Simulation summary

Q: What does r²SCAN give for an In atom (bonded to 5 O; 3.24 Å from the defect) at an O vacancy holding two H (charge +2; as one H on metal and a hydroxyl; the missing O was bonded to 2 In and 1 Zn; nearest metals Zn at 1.9 Å, In at 2.3 Å, In at 2.5 Å, Zn at 2.7 Å and In at 3.4 Å) in amorphous In-Zn oxide (In:Zn = 5:1) (remark: such values missed their lab check, which had only other elements; a learned potential made the glass)?
A: The ¹¹⁵In NMR quadrupolar coupling parameter C_Q is -172 MHz and the asymmetry ηQ of the quadrupole coupling tensor is 0.35.

Task: estimate the LAK on r2SCAN geometries result for an In atom (bonded to 5 O; to 6 O without the defect; 2.44 Å from the defect) at an O vacancy (charge 0; the missing O was bonded to 2 In and 2 Zn; nearest metals Zn at 1.6 Å, In at 1.9 Å, In at 2.4 Å, Zn at 2.6 Å and Ga at 3.3 Å) in amorphous mixed oxide of indium, gallium and zinc in the atomic proportions 1:1:2 (remark: such values missed their lab check, which had only other elements; a learned potential made the glass).
Answer: ¹¹⁵In NMR quadrupolar coupling parameter C_Q 136 MHz